With rev-vdW-DF2, we obtain for a sheet of Sn2SSe3 (R-3m) (1 layer) a calculated min. direct gap of 0.722 eV. Calculations on KAgSe (1 0 0) (P4/nmm, #129) (film thickness 17.8 Å) with HSEsol yield a calculated min. direct gap of 1.278 eV. Calculations on GaAl$_{3}$BAs$_{5}$ (1 0 0) (Imm2, #44) (film thickness 7.7 Å) with HSE12s yield a calculated min. direct gap of 1.467 eV. Calculations on MgHgS$_{2}$ (Cm, #8) with HISS yield a calculated min. direct gap of 2.869 eV and a directionally averaged hole effective mass (harmonic mean) of 0.977 mₑ. With HSEsol, we obtain for Na$_{2}$CdSiSe$_{4}$ (1 0 0) (I-4, #82) (film thickness 13.4 Å) a calculated min. direct gap of 2.884 eV. Calculations on LaRu$_{2}$AlO$_{6}$ (1 1 0) (Pmn2$_{1}$, #31) (film thickness 8.9 Å) with r2SCAN (remark: doubtful: the gap is so narrow that the bands may be crossed or inverted) yield a calculated min. direct gap of 0.141 eV. With HSEsol, we obtain for indium tantalate (0 0 1) (C2/m, #12) (film thickness 19.9 Å) a calculated min. direct gap of 4.450 eV. With r2SCAN, we obtain for CdHgSe$_{2}$ (0 1 0) (Cm, #8) (film thickness 10.8 Å) a calculated min. direct gap of 1.043 eV. Calculations on CsCaSbBr$_{6}$ (11-20) (P312, #149) (film thickness 11.0 Å) with HSE06 yield a calculated min. direct gap of 3.592 eV. With HSE06, we obtain for SrCuBiS$_{3}$ (0 1 0) (P2$_{1}$/m, #11) (film thickness 5.9 Å) a calculated min. direct gap of 1.506 eV. Calculations on Cd$_{3}$Hg$_{2}$S$_{2}$Te$_{3}$ (11-20) (R3m, #160) (film thickness 6.6 Å) with HISS yield a calculated min. direct gap of 2.136 eV. With HSE06, we obtain for Rb$_{2}$PtAs$_{2}$ (1 0 0) (Cmcm, #63) (film thickness 13.2 Å) a calculated min. direct gap of 0.801 eV. With HSE06, we obtain for CaWO4 (I41/a) a calculated min. direct gap of 5.827 eV. Calculations on the (100) surface of Cd2SeTe (P4/nmm) (8.3 Å film) with sX-LDA yield a calculated min. direct gap of 1.393 eV. Calculations on ScAsTe (Pnma, #62) with r²SCAN+SOC yield a calculated min. direct gap of 0.337 eV. With HSE06, we obtain for RbLiCdS$_{2}$ (C2/m, #12) a calculated min. direct gap of 2.915 eV. With r²SCAN+D3(BJ), we obtain for a nanosheet of HfZr$_{2}$S$_{3}$Se$_{3}$ (Cm, #8) (1 ML) a calculated min. direct gap of 1.191 eV. Calculations on calcium nitride (11-20) (P-3m1, #164) (film thickness 9.6 Å) with HSE06 yield a calculated min. direct gap of 1.306 eV. When bulk Ca3N2 (α, anti-bixbyite, Ia-3) is measured, the band gap is 1.55 eV. Calculations on HgAlSCl (11-20) (P3m1, #156) (film thickness 3.6 Å) with HSE06 yield a calculated min. direct gap of 3.273 eV. With HSE06@PBE, we obtain for pyrite-type magnesium ditelluride (1 1 0) (Pa-3, #205) (film thickness 9.9 Å) a calculated min. direct gap of 1.795 eV. With HISS, we obtain for In$_{2}$AlNP$_{2}$ (0 1 0) (Imm2, #44) (film thickness 9.8 Å) a calculated min. direct gap of 1.112 eV. With HISS, we obtain for cesium tetrahydroborate (0 0 1) (F-43m, #216) (film thickness 14.4 Å) a calculated min. direct gap of 7.252 eV. Calculations on Cs2CuAuBr6 (I4/mmm) with HSE06 yield a calculated min. direct gap of 1.551 eV. Calculations on Li$_{5}$CuO$_{4}$ (C2/m, #12) with TM yield a calculated min. direct gap of 1.477 eV.